First-principles data

formula, symmetry, case, observed, functional, remark, result
defect spinel Zn2Ti3O8, -, interstitial H, -, r²SCAN with HSE06 band edges, further charges may be stable, trap level E_t − E_v (+/0) 3.86 eV; trap depth E_c − E_t (+/0) 0.56 eV
Cd2ZnS3, Imm2, interstitial H, -, DD-RSH-CAM, -, trap level E_t − E_v (+/-) 2.58 eV; trap depth E_c − E_t (+/-) 0.38 eV
La2Si3O9, P63/m, "(0001) surface, ending in La over 3 O, from the bulk band edges", -, r²SCAN, -, VBM depth below vacuum 2.93 eV
TiCrC(10-10) surface, P-62m, terminated by Ti over C, -, r²SCAN, -, surface energy σ 2.38 J/m²
TiSn3O8, Immm, "F on O's site, site 8m at 0.24 0 0.19", -, HSE06, further charges may be stable, full width at half maximum of the emission band at 300 K for hole capture at charge 0 0.69 eV
Bi7Ta3O18, P1, "Cl atom occupying an O lattice site, Wyckoff position 1a (0.12, 0.51, 0.43)", -, r²SCAN with HSE06 band edges, -, "zero-phonon line (ZPL) for hole capture at q = 0 3.02 eV; lattice relaxation energy for hole capture by the 0 charge state 1.23 eV; average phonon energy for hole capture in charge state 0 40 meV; lower bound to the Huang-Rhys S factor for hole capture at a centre in charge state 0 31.1; classical barrier ΔE_b for non-radiative hole capture in the 0 charge state 0.64 eV; free-to-bound emission peak (radiative hole capture, initial q = 0) 1.78 eV"
Sr3B2S6, C2/c, S on the B site, -, r²SCAN with HSE06 band edges, -, "zero-phonon energy for electron capture at a centre of charge 0 1.94 eV; d_FC (electron capture, initial charge state 0) 0.82 eV; average phonon energy ⟨ħω⟩ for electron trapping at a defect of charge 0 25 meV; S (Huang–Rhys, lower bound) for e⁻ capture at q = 0 32.5; classical barrier for nonradiative electron capture in the 0 charge state 0.39 eV; PL peak position for radiative electron capture by the 0 charge state 1.13 eV"
AgAlTeSe, I2_12_12_1, interstitial H, -, r²SCAN+rVV10 with HSE06 band edges, -, trap level E_t − E_v (+/-) 1.05 eV; trap depth E_c − E_t (+/-) 1.01 eV
Tc3Se4I, P21/c, Te on I's site, -, r²SCAN+rVV10 with HSE06 band edges, -, trap level E_t − E_v (+/0) 0.00 eV; trap depth E_c − E_t (+/0) 1.44 eV; trap level E_t − E_v (0/-) 1.05 eV; trap depth E_c − E_t (0/-) 0.39 eV
SiC, F-43m, "Sb migration by the vacancy mechanism, 3C, on Si's site, paired with a vacancy of Si, charge +1, unpaired electrons: 2", -, r²SCAN, -, three-dimensional migration energy 5.91 eV; highest saddle-point energy for solute jumps 4.97 eV
Cu2SiTe3, Cc, "(021) surface, ending in Te over Cu, Te and Si", -, r²SCAN+rVV10, -, work function 4.39 eV
NbV2B4(112) surface, Immm, terminated by B over VB, -, r²SCAN, -, isotropic surface stress f (tensile positive) 3.4 N/m
zircon-type ZrSiO4, -, oxygen–silicon divacancy, -, HSE06, the host may rearrange around v_O–v_Si(+1); v_O–v_Si can rearrange into a lower defect, metastable trap level E_t − E_v (+/0) 2.59 eV; metastable trap depth E_c − E_t (+/0) 3.86 eV
CuAlTeSe(110) surface, Cc, "terminated by Cu over Te, from the bulk band edges", -, HSE06, -, VBM depth below vacuum 5.47 eV
NaBr·2H2O, P2_1/c, "F atom occupying an O lattice site, Wyck. 4e, frac. coords [0.22, 0.01, 0.72]", -, r²SCAN+rVV10 with HSE06 band edges, -, trap level E_t − E_v (+/-) 2.66 eV; trap depth E_c − E_t (+/-) 3.08 eV
rhombohedral LaOF, -, Mg atom occupying a La lattice site, -, r²SCAN with HSE06 band edges, further charges may be stable, full width at half maximum of the emission band at 300 K for electron capture at charge 0 0.75 eV
Y3PdPt2In3, P-62m, "(11-21) surface, ending in PdIn over Y and, on the other side, ending in 2 Pt over 2 Y", -, r²SCAN, -, "average surface formation energy 1.17 J/m²; average of the principal surface stresses (mean of both faces, tension positive) 1.2 N/m"
hexagonal La2O3, -, "O-site vacancy, crystallographic site 2d, x/a = 1/3, y/b = 2/3, z/c = 0.65", -, DD-RSH-CAM, further charges may be stable, trap level E_t − E_v (2+/+) 4.54 eV; trap depth E_c − E_t (2+/+) 1.76 eV; trap level E_t − E_v (+/0) 5.12 eV; trap depth E_c − E_t (+/0) 1.17 eV
Cu3N, Pm-3m, "(100) surface, ending in half a plane of Cu over Cu2N, from the bulk band edges", -, HSE06, -, electron affinity (EA) 2.21 eV
SrLaAgSe2S, Cmcm, "F atom occupying a S lattice site, at the allowed chemical potentials that minimize its formation energy", -, r²SCAN+rVV10 with HSE06 band edges, further charges may be stable, midgap formation energy 2.26 eV
As2Te1.5Se1.5, C2/m, random substitutional alloy, "undoped As2Te1.5Se1.5 (alloy, amorphous): optical gap 0.94 eV (optical absorption edge)", HSE06, -, calculated energy band gap 0.86 eV
AgInGeTe4, I-4, In vacancy, -, r²SCAN+rVV10 with HSE06 band edges, further charges may be stable, "zero-phonon line (ZPL) for hole capture at q = -2 0.94 eV; lattice relaxation energy for hole capture by the -2 charge state 0.39 eV; average phonon energy for hole capture in charge state -2 6 meV; lower bound to the Huang-Rhys S factor for hole capture at a centre in charge state -2 67.4; classical barrier ΔE_b for non-radiative hole capture in the -2 charge state 0.19 eV; free-to-bound emission peak (radiative hole capture, initial q = -2) 0.55 eV"
rock salt MgO, -, complex formed by a Li atom occupying a Mg lattice site and interstitial H, -, HSE06, -, total magnetic moment in charge state 0 0 μ_B; total magnetic moment in charge state -2 0 μ_B
cubic ZrW2O8, P2_13, interstitial H, -, HSE06, -, trap level E_t − E_v (+/0) 4.02 eV; trap depth E_c − E_t (+/0) 1.16 eV; trap level E_t − E_v (0/-) 4.63 eV; trap depth E_c − E_t (0/-) 0.56 eV
Ba2ZrTiO6, Fm-3m, excess electron self-trapped as a small polaron, -, r²SCAN, -, E_ST 0.10 eV; trap level below the conduction band edge 0.98 eV; lattice deformation energy 0.88 eV
Mn11Pd21, P4/mmm, dilute Te solute, -, r²SCAN, it replaces Pd, solution energy at the solubility limit -0.37 eV; misfit volume ΔV 7.0 Å³ per solute atom
CuGeO3, R-3, "(11-20) surface, ending in O over O and Ge, from the bulk band edges", -, HSE06, -, VBM depth below vacuum 8.71 eV
CsAs2Se3, Pnma, "I on Se's site, site 4c at 0.09 0.25 0.59", -, r²SCAN+rVV10 with HSE06 band edges, -, "zero-phonon line (ZPL) for hole capture at q = 0 1.21 eV; lattice relaxation energy for hole capture by the 0 charge state 0.40 eV; average phonon energy for hole capture in charge state 0 14 meV; lower bound to the Huang-Rhys S factor for hole capture at a centre in charge state 0 29.5; classical barrier ΔE_b for non-radiative hole capture in the 0 charge state 0.41 eV; free-to-bound emission peak (radiative hole capture, initial q = 0) 0.81 eV"
VCr2Ga(100) surface, Ama2, "terminated by a half-occupied layer of Cr over VCrGa, pattern: 1 of 2 that end so", -, r²SCAN, -, isotropic surface stress f (tensile positive) 1.1 N/m
Hf3TiN4(0001) surface, R-3m, terminated by a half-occupied layer of Ti over N, -, r²SCAN, -, Δz of surface Ti (positive away from the slab center) -0.30 Å
MgGa2O4, P4_122, "O-site vacancy, 8d: 0.01, 0.26, 0.75", -, r²SCAN with HSE06 band edges, further charges may be stable, "zero-phonon line (ZPL) for hole capture at q = +1 2.81 eV; lattice relaxation energy for hole capture by the +1 charge state 1.55 eV; average phonon energy for hole capture in charge state +1 43 meV; lower bound to the Huang-Rhys S factor for hole capture at a centre in charge state +1 35.7; classical barrier ΔE_b for non-radiative hole capture in the +1 charge state 0.26 eV; free-to-bound emission peak (radiative hole capture, initial q = +1) 1.27 eV"
InAl7N8, Cm, N on In's site, -, r²SCAN with HSE06 band edges, -, "zero-phonon line (ZPL) for hole capture at q = 0 2.43 eV; lattice relaxation energy for hole capture by the 0 charge state 0.80 eV; average phonon energy for hole capture in charge state 0 62 meV; lower bound to the Huang-Rhys S factor for hole capture at a centre in charge state 0 12.8; classical barrier ΔE_b for non-radiative hole capture in the 0 charge state 0.84 eV; free-to-bound emission peak (radiative hole capture, initial q = 0) 1.63 eV"